DFT results

At the r²SCAN+U and HSE06 level, BiVO₃ (bismuth vanadium oxide) (P2₁/c) shows an optical permittivity ε_opt of 6.48, a refractive index (RI) of 2.55, a double refraction of 0.058, a R (below Eg) of 0.190, an electronic polarizability αe of 9.27 Å³ per formula unit and a max. polar LO freq. of 652 cm-1. According to r2SCAN, Ca₃SiO₅ (P6₃mc) has an rms displacement of Ca along c at 298 K of 0.086 angstrom, a u_rms of Ca perpendicular to c at 298 K of 0.076 angstrom, an rms displacement of Si along c at 298 K of 0.078 angstrom, a u_rms of Si perpendicular to c at 298 K of 0.061 angstrom, an rms displacement of O along c at 298 K of 0.103 angstrom and a u_rms of O perpendicular to c at 298 K of 0.086 angstrom. At the r²SCAN + spin-orbit coupling level, holes in LiYW2O8 (P2/c) shows an absolute Seebeck coefficient S(T = 900 K) at doping level N = 1e+18 cm⁻³ of 819 μV/K, an absolute Seebeck coefficient S(T = 900 K) at doping level N = 1e+19 cm⁻³ of 621 μV/K, an absolute Seebeck coefficient S(T = 900 K) at doping level N = 1e+20 cm⁻³ of 423 μV/K and an absolute Seebeck coefficient S(T = 900 K) at doping level N = 1e+21 cm⁻³ of 230 μV/K. According to r²SCAN + spin-orbit coupling, AuSn2As3 (Cc) (remark: The undoped crystal's own electrons and holes change the coefficient by 10 μV/K or more up to 10²⁰ per cm³ at 300 K, up to 10²⁰ at 600 K and up to 10²¹ at 900 K, and the second set's often at heavier doping and lower temperature too. Those values, of which some even have their sign reversed, hang on the overlap, and on giving electrons and holes the same relaxation time. r2SCAN can close a real gap. HSE06 gives these bands no gap) has an intrinsic carrier conc. (T = 300 K) of 1.3e+20 cm⁻³, an intrinsic carrier conc. (T = 600 K) of 1.6e+20 cm⁻³ and an intrinsic carrier conc. (T = 900 K) of 2.1e+20 cm⁻³. At the r2SCAN level, ZnP (zinc phosphide) (P1̄) (remark: may be too low, without LO-TO splitting) shows a highest lattice vibrational frequency of 422 cm-1. According to HSE06 + spin-orbit coupling, free carriers (electrons) in SrIn₂P₂ (strontium indium phosphide) (R3̄m) has an absolute Seebeck coefficient S(T = 300 K) at doping level N = 1e+18 cm⁻³ of -214 μV/K, an absolute Seebeck coefficient S(T = 300 K) at doping level N = 1e+19 cm⁻³ of -74 μV/K, an absolute Seebeck coefficient S(T = 300 K) at doping level N = 1e+20 cm⁻³ of -110 μV/K and an absolute Seebeck coefficient S(T = 300 K) at doping level N = 1e+21 cm⁻³ of -56 μV/K. At the r2SCAN level, MgAgAu₂ intermetallic (I4/mmm) shows a ρ(300 K) of 4.3 μΩ cm. At the r2SCAN level, CaCoN (calcium cobalt nitride) (P4₂/mmc) (at 600 K) shows an a-axis lattice thermal conductivity of a single 100 nm grain of 12 W m-1 K-1, a phonon thermal conductivity in the b direction inside one 100 nm grain of 12 W m-1 K-1 and a κL ∥ c (within one 100 nm grain) of 2.6 W m-1 K-1. At the r2SCAN level, Bi₇O₅F₁₁ (C2) (remark: signs depend on the cell's orientation) shows a Pockels tensor component r22 of 0.24 pm/V and a Pockels tensor component r41 of -0.02 pm/V. According to r2SCAN, SrBa₈B₆N₁₂ (Pm3̄m) (remark: has imaginary modes) has a static dielectric constant κ of 17.1. At the r²SCAN+U level, orthorhombic CaVO3 (Pnma) shows a u_rms(Ca) along a at 298 K of 0.086 angstrom, a root mean square displacement (RMSD) of Ca along the crystallographic b axis at 298 K of 0.083 angstrom, an rms displacement of Ca along c at 298 K of 0.086 angstrom, a u_rms(V) along a at 298 K of 0.058 angstrom, a root mean square displacement (RMSD) of V along the crystallographic b axis at 298 K of 0.061 angstrom and an rms displacement of V along c at 298 K of 0.061 angstrom. According to r2SCAN, Sc2AsTe (R-3m) has a Drude plasma frequency of 3.7 eV, a r.m.s. band velocity at the Fermi level of 0.51 ×10⁶ m/s, a logarithmic moment ωln of the Eliashberg function of 20 meV, a coupling-weighted RMS phonon energy of 22 meV, an electron-phonon coupling constant λ times mean square phonon energy of 120 meV² and an energy below which phonons contribute 50% of the EPC constant λ of 22 meV.